Compound	Case	Functional	Remark	Thermodynamic transition level ε(0/-1) relative to the valence band maximum of amorphous In2O3 [eV]
Cu substituting for In near the a-HfO2/a-In2O3 interface	distance from interface 1 into the amorphous In2O3: 3.2 Å	hybrid DFT (HSE06)	one site in one model; a metastable level; the glass itself may hold the carrier; includes a wider rearrangement of the stack	1.42